First-principles data

Rb2Pa2PuSe6 in C2/m / r²SCAN+rVV10 / μ_0M_s 0.25 T / spin polarisation P(EF) 100 %
NiPt4Au in P4/mmm / DFT (r2SCAN) / μ_0M_s 0.26 T / spin polarisation P(EF) -25 %
CePu2I6 in C2/m / r²SCAN+rVV10 / μ_0M_s 0.46 T / spin polarisation P(EF) 100 %
MoPd3 in I4/mmm / DFT (r2SCAN) / μ_0M_s 0.12 T / spin polarisation P(EF) 13 %